First-principles data

Compound, Space group, Case, Method, Remark, Result
IrCuZnGa intermetallic, -, "film with its surfaces parallel to the (100) planes, ca. 10 Å thick, outermost copper exchanged for silver", HSEsol, -, WF 4.53 eV
AgCuAl6 intermetallic, "Fm-3m, cubic", "Mn dopant on a Cu site (Mn(Cu)), substituted fraction x = 1/4", HSE, -, electronic density of states near the Fermi level (within about 0.4 eV) 0.340 states/eV per atom; total spin moment m_s of the cell 3.83 Bohr magnetons; maximum site-projected spin moment 4.123 Bohr magnetons
strontium zirconium iron oxide (Sr3ZrFe2O9), "P-3m1, trigonal", -, WC, -, electronic density of states near the Fermi level (within about 0.4 eV) 0.249 states/eV per atom; DOS spin polarization near E_F -16.31 %; maximum site-projected spin moment 2.846 Bohr magnetons
Ti5Ru4Ga intermetallic, "P4/mmm, tetragonal", "(110) slab, 6.5 Å thick layer", HSE, -, WF 4.68 eV
zirconium cobalt phosphide (ZrCo4P2), "P42/mnm, tetragonal", "(001) slab, 7.0 Å thick layer", r²SCAN, -, electronic density of states near the Fermi level (within about 0.2 eV) 0.434 states/eV per atom; DOS spin polarization near E_F -49.41 %; maximum site-projected spin moment 1.644 Bohr magnetons
calcium palladium germanide (Ca2Pd6Ge3), "P-62m, hexagonal", -, SOGGA, -, electronic density of states near the Fermi level (within about 0.4 eV) 0.478 states/eV per atom
BaAg2In2 intermetallic, "P4/nmm, tetragonal", "(100) slab, 4.8 Å thick layer", HSE, -, electronic density of states near the Fermi level (within about 0.2 eV) 0.484 states/eV per atom
Na4SeS3, "P3m1, trigonal", -, GGA-PBEsol, doubtful, orientationally averaged effective hole mass (harmonic average) 0.769 m₀
Ti3Te2Se2, Pm, "Br substituting for Se (site 2 of 4), 25% Br", r²SCAN, -, electronic density of states near the Fermi level (within about 0.4 eV) 0.680 states/eV per atom
Mn5Si3-type Y5Si3, -, "Ni dopant on a Si site (Ni(Si)), substituted fraction x = 1/12", LDA, -, electronic density of states near the Fermi level (within about 0.4 eV) 0.767 states/eV per atom
Fe2Pd3Pt3 intermetallic, "Fmmm, orthorhombic", -, vdW-DF-cx, not the ground state; doubtful: it includes the strain energy of another functional's geometry, heat of formation -0.15 eV atom⁻¹
RuCo6 intermetallic, "R-3m, rhombohedral", -, BEEF-vdW, doubtful: it includes the strain energy of another functional's geometry, heat of formation 0.13 eV atom⁻¹